Calculated properties

KICl2 (potassium dichloroiodate(I)) in P4/mmm; r2SCAN; electronic permittivity: 3.33